Simulation summary

formula, system, functional, remark, result
"clean Si(001)-2×1, strained by −3.0% in its plane", "reaction Ge2H6(g) → GeH3* + GeH3* (dissociative adsorption; the two halves go to facing atoms of two dimer rows) at whichever two nearby dimer atoms give the lowest path (bare Si and bare Si), 2.22 nm² cell", RPBE//r2SCAN+rVV10, not checked against measurements, "ΔE_ads before reaction (negative if bound) 0.04 eV; E(product, best site found) − E(separated reactants) -1.64 eV"
bare Cu(111) facet, "reaction B2H6 → H* + B2H5* (dissociative adsorption), lateral cell area of 0.88 nm²", r2SCAN+rVV10, not checked against measurements, "ΔE_ads before reaction (negative if bound) -0.27 eV; reaction energy ΔE, separated reactants → product -0.59 eV; E(product, best site found) − E(separated reactants) -0.64 eV"
clean GaN(10-10) under −3.0% biaxial strain, "reaction NH3(g) → NH2* + H* (dissociative adsorption; NH2 goes to the Ga atom and H to the N atom) at two bonded surface atoms (bare Ga and bare N), lateral cell area of 1.24 nm²", RPBE//r2SCAN+rVV10, not checked against measurements, "ΔE_ads before reaction (negative if bound) -1.11 eV; reaction energy ΔE, separated reactants → product -1.84 eV"
Si0.75Ge0.25(001)-2×1 with co-adsorbed H on surrounding sites, "reaction Si2H6(g) → SiH3* + SiH3* (dissociative adsorption) at the two atoms of one dimer (bare Si and bare Si), lateral cell area of 2.41 nm²", HSE06-D3(BJ)//r2SCAN+rVV10 with a ωB97M-V cluster correction, not checked against measurements; one random arrangement of the alloy, "ΔE_ads before reaction (negative if bound) -0.56 eV; reaction energy ΔE, separated reactants → product -2.79 eV"
α-cristobalite SiO2(101) with 4.9 Si-H per nm², "etch step (*O)3SiH + HCl(g) → (*O)2SiHCl + *OH (HCl breaking the Si-O back bond), 1.63 nm² slab model", HSE06-D3(BJ)//r2SCAN+rVV10, not checked against measurements, energy of adsorption before reaction (negative = favourable) -0.26 eV; ΔE (separated reactants → product) 0.66 eV; E(product) − E(separated reactants) at the best site found 0.14 eV
otherwise H-covered 4H-SiC(0001), "reaction SiH2(g) + CH3* → CH2(SiH3)* (insertion in a surface bond) at a surface Si atom, a neighbouring Si bears H, 0.98 nm² cell", rev-vdW-DF2//r2SCAN+rVV10, not checked against measurements; a structure isn't fully relaxed, "ΔE_ads before reaction (negative if bound) -0.32 eV; reaction energy ΔE, separated reactants → product -2.28 eV"
clean surface of amorphous InGaZnO4, "etch step CH3F(g) → CH3 (on 1 O) + F (on 1 In and 1 Zn) (CH3F breaking its C-F bond), A = 1.16 nm² per surface cell", rev-vdW-DF2//r2SCAN+rVV10, not checked against measurements; one patch of a glass that a learned potential made, "adsorption energy of the reactant in the initial state, negative when bound -0.67 eV; ΔE_rxn (separated reactants → product) -0.42 eV"
clean RuAl(110), "etch step NF3(g) → F (on 1 Ru) + NF2 (on 1 Ru) (NF3 breaking its N-F bond), A = 1.00 nm² per surface cell", r2SCAN+rVV10, not checked against measurements; r2SCAN+rVV10's magnetism here may be an artefact, "adsorption energy of the reactant in the initial state, negative when bound -0.72 eV; ΔE_rxn (separated reactants → product) -2.69 eV"
clean surface of amorphous HfO2, "ligand transfer O* + Hacac → O-H* + acac*, which hands acac to a top Hf atom (originally bonded to 5 O), A = 1.19 nm² per surface cell", rev-vdW-DF2//r2SCAN+rVV10, not checked against measurements; one patch of a glass that a learned potential made, "adsorption energy of the reactant in the initial state, negative when bound -1.64 eV; ΔE_rxn (separated reactants → product) -2.72 eV"
amorphous Al2O3 with 7.2 F/nm², "ligand transfer F* + HCl → Cl* + HF, which hands Cl to a top Al atom (originally bonded to 2 O and 2 F), A = 1.11 nm² per surface cell", RPBE//r2SCAN+rVV10, "not checked against measurements; one patch of a glass that a learned potential made; the surface is metastable, as it has a lower form", "adsorption energy of the reactant in the initial state, negative when bound -0.20 eV; energy change of reaction, separated reactants to products after desorption 0.29 eV; reaction energy from the separated reactants to the adsorbed products, before desorption 0.19 eV; E_des(product) 0.09 eV"
"TiN(111), with a full layer of O in the places of the next N, and H on one O in three", "etch step *Ti + *OH + HF(g) → *Ti-F + H2O(g) (HF turning OH into H2O), A = 0.93 nm² per surface cell", rev-vdW-DF2//r2SCAN+rVV10, not checked against measurements, "adsorption energy of the reactant in the initial state, negative when bound -0.62 eV; energy change of reaction, separated reactants to products after desorption -0.08 eV; reaction energy from the separated reactants to the adsorbed products, before desorption -0.67 eV; E_des(product) 0.60 eV"
"Si0.5Ge0.5(100)-(2×1), with one F on each dimer atom", "etch step (*Si)SiF3 + HF(g) → *SiH + SiF4(g) (HF breaking the last Si-Si back bond; once the site has reacted with 2 F2), at a site where one Si atom starts bonded to F at 1.56, F at 1.59, F at 1.60, Si at 2.34 Å, 1.22 nm² cell", r2SCAN+rVV10, not checked against measurements; one random arrangement of the alloy, "adsorption energy of the reactant in the initial state, negative when bound -0.54 eV; energy change of reaction, separated reactants to products after desorption -1.34 eV"